{"compound": "monoclinic Mg₃O₁₈Pt₅Sr₃Ti", "space_group": "C2, #5", "method": "r2SCAN", "volume per atom [Å3/atom]": 14.0}
{"compound": "MgAl2", "space_group": "Fd-3m", "method": "r2SCAN", "volume per atom [Å3/atom]": 18.4}